Computed values

rhombohedral perovskite cesium germanium iodide; PBEsol; polycrystalline shear modulus in the Voigt-Reuss-Hill approximation 10.38 GPa; aggregate Young's modulus Y (VRH) 25.90 GPa; second-order elastic constant C11 33.89 GPa; second-order elastic constant C12 10.38 GPa; second-order elastic constant C13 10.73 GPa